Computed values

Formula, Space group, Theory, Result
CaAuBi, No. 216, "r2SCAN, quasi-harmonic to first order", "r2SCAN-calculated average linear thermal expansivity at room temperature 16.6 ppm/°C; mean αL (r²SCAN, 300–1000 K) 17.0 ppm/°C; average Grüneisen parameter at room temperature (r2SCAN) 1.92; (∂P/∂T)_V at room temperature (r2SCAN) 2.82 MPa/K"
FeSbO₄, No. 109, "r2SCAN, quasi-harmonic to first order", "r2SCAN-calculated average linear thermal expansivity at room temperature 4.8 ppm/°C; mean αL (r²SCAN, 300–1000 K) 6.3 ppm/°C; average Grüneisen parameter at room temperature (r2SCAN) 1.02; (∂P/∂T)_V at room temperature (r2SCAN) 2.84 MPa/K"
perovskite SrBiO₃, -, "r2SCAN, quasi-harmonic to first order", "r2SCAN-calculated average linear thermal expansivity at room temperature 11.0 ppm/°C; mean αL (r²SCAN, 300–1000 K) 12.1 ppm/°C; average Grüneisen parameter at room temperature (r2SCAN) 1.70; (∂P/∂T)_V at room temperature (r2SCAN) 3.93 MPa/K"
GdNi₃Al₉, No. 155, "r2SCAN, quasi-harmonic to first order", "r2SCAN-calculated average linear thermal expansivity at room temperature 9.9 ppm/°C; mean αL (r²SCAN, 300–1000 K) 10.9 ppm/°C; average Grüneisen parameter at room temperature (r2SCAN) 1.43; (∂P/∂T)_V at room temperature (r2SCAN) 3.27 MPa/K"
ReN₂, No. 14, "r2SCAN, quasi-harmonic to first order", "r2SCAN-calculated average linear thermal expansivity at room temperature 3.3 ppm/°C; mean αL (r²SCAN, 300–1000 K) 4.6 ppm/°C; average Grüneisen parameter at room temperature (r2SCAN) 1.37; (∂P/∂T)_V at room temperature (r2SCAN) 3.86 MPa/K"
CrB-type YGe, -, "r2SCAN, quasi-harmonic to first order", "r2SCAN-calculated average linear thermal expansivity at room temperature 11.8 ppm/°C; average Grüneisen parameter at room temperature (r2SCAN) 1.66; (∂P/∂T)_V at room temperature (r2SCAN) 2.92 MPa/K; linear thermal expansion coefficient along the a axis at room temperature (r2SCAN) 3.2 ppm/°C; αb (300 K, r2SCAN) 13.2 ppm/°C; axial thermal expansivity (1/c)(dc/dT) at room temperature from the r2SCAN meta-GGA 18.9 ppm/°C"